DFT results

cubic diamond (carbon), -0.8% biaxial strain in the (001) plane by PBE0@PBE → calculated band-gap energy 5.82 eV; vs expt.: unstrained C (diamond, Fd-3m): band gap 5.45 eV (298 K)